Computed values

formula	case	functional	remark	result
a-WO₃ with 4.1 OH/nm² (W native oxide model)	reaction O-H* + Hf(OiPr)4 → O-Hf(OiPr)3* + iPrOH (Hf(OiPr)4 = tetraisopropoxohafnium), 1.46 nm² cell, gas at 10 Pa	transition-state theory on optB88-vdW//r2SCAN+rVV10	r2SCAN+rVV10 missed its lab check on sticking probabilities; an upper limit; no saddle was found; one patch of a glass that a learned potential made; other bonds change too	log10 of the site-normalised net rate (s⁻¹) at 150 °C, parallel reactions not considered 4.1; log10 of the site-normalised net rate (s⁻¹) at 250 °C, parallel reactions not considered 4.1; log10 of the site-normalised net rate (s⁻¹) at 350 °C, parallel reactions not considered 4.0; log10 of the site-normalised net rate (s⁻¹) at 450 °C, parallel reactions not considered 4.0
amorphous SiO₂ with 4.1 OH/nm²	reaction [C4H7O2]* + Mo(CO)6 → [C4H7O2]Mo(CO)5* + CO at a full inhibitor layer of butanoic acid (bound by nPrCOOH + OH* → C4H7O2* + H2O; 3.4 per nm²), less one molecule per cell,, 1.45 nm² cell, gas at 10 Pa	transition-state theory on optB88-vdW//r2SCAN+rVV10	not checked against measurements; a higher saddle may lie on the way; an unconfirmed saddle; one patch of a glass that a learned potential made; the slab has a lower form; with estimated vibrations	log10 of the site-normalised net rate (s⁻¹) at 150 °C, parallel reactions not considered -4.1; log10 of the site-normalised net rate (s⁻¹) at 250 °C, parallel reactions not considered -3.3; log10 of the site-normalised net rate (s⁻¹) at 350 °C, parallel reactions not considered -2.6